Calculated properties

Crystal & Space group & Theory & Remark & Enthalpy of mixing ΔH_mix from the C2/c end members Cd3S2Se and Cd3S2Te [meV atom⁻¹] \\
\hline
Cd6S4TeSe & C2 & DFT (PBEsol) & doubtful: the cell and its end members may not have kept one structure & 2.621 \\